DFT results

HSE06 predicts that interstitial Si near the interface of Si4O5N2 on Si(001) (1.2 Å into the Si from interface 1, bonded to 1 N + 1 O + 1 Si at charge +2, bonded to 1 N + 3 Si at charge 0) (remark: one site in one model; this method missed its lab check) has an A_iso(29Si) of the atom with the highest spin population, q = +1 of -656.9 MHz.

HSE06 gives the hydrogen interstitial (H_i) in the vicinity of the Si(001)–SiO2 interface (structural model 2) (3.9 Å deep in the amorphous SiO2 measured from interface #1, number of H bonds 1 for charge +1 e and 1 for charge -1 e) (remark: one site in one model; its rebonding leaves an atom further out short of a bond; the defect moves or rebonds away from this site; this method missed its lab check) an A_iso(29Si) of the atom with the highest spin population, q = 0 of -232.9 MHz.

HSE06 gives interstitial H near the interface of HfO2/SiO2 on Si(001) (0.5 Å into the amorphous SiO2 from interface 4, the lower (001) face of Si against SiO2, bonded to 1 O at charge +1, bonded to 1 Si at charge -1) (remark: one site in one model; its rebonding leaves an atom further out short of a bond; this method missed its lab check) an A_iso(29Si) of the atom with the highest spin population, q = 0 of -230.7 MHz.

HSE06 predicts that a missing C atom near the SiO2/4H-SiC(1-100) interface (5.6 Å past interface 2 into 4H-SiC, position bonded to 4 silicon atoms) (remark: one site in one model; this method missed its lab check) has an A_iso(29Si) of the atom with the highest spin population, q = +1 of -175.4 MHz.

HSE06 gives a Si vacancy near the Si(001)/pseudomorphic Ge interface (0.7 Å into the Si from interface 1, at a site bonded to 2 Ge + 2 Si) (remark: one site in one model; this method missed its lab check) an A_iso(29Si) of the atom with the highest spin population, q = -2 of -185.7 MHz.

HSE06 gives a Ga dangling bond with three N back-bonds where Si replaces the Ga, near the SiO2/Al0.25Ga0.75N interface on the polar faces (within Al0.25Ga0.75N at 0.5 Å from interface 1, formed by SiO2 and the metal-polar (0001) surface of Al0.25Ga0.75N) (remark: one site in one model; this method missed its lab check) an A_iso(29Si) of the atom with the highest spin population, q = +1 of -949.0 MHz.

HSE06 gives an O vacancy near the interface of Al2SiO5 on GaN(0001) (3.0 Å into the amorphous Al2SiO5 from interface 1, the Ga face, (0001), of GaN against Al2SiO5, at a site bonded to 1 Al + 1 Si) (remark: one site in one model; this method missed its lab check) an A_iso(29Si) of the atom with the highest spin population, q = +1 of -1001.3 MHz.

HSE06 predicts that a near-interface Si vacancy in SiO2/Si0.75Ge0.25(110) with the Si0.75Ge0.25 strained to match Si (in Si0.75Ge0.25, 8.7 Å from interface 1, bonded to 4 Si atoms) (remark: one site in one model; this method missed its lab check) has an A_iso(29Si) of the atom with the highest spin population, q = +1 of -278.0 MHz.